compound; space group; case; theory; result
WZnAl2; I-4m2; -; PET-OMAD-S (machine-learned potential); "G_Hill 93.47 GPa; polycrystalline Young's modulus (Hill) 233.0 GPa; energy relative to the I4/mmm phase 15.09 meV atom⁻¹; ν (Hill average) 0.247; polycrystalline P-wave velocity 5.635 km s⁻¹; isotropic aggregate VS 3.268 km s⁻¹"
ZrTiCo2; P4/mmm; P4/mmm site ordering, fraction of unlike pairs = 67%; PET-OMat-S (machine-learned potential); "isotropic aggregate VS 2.661 km s⁻¹; θD from elastic constants 361.6 K"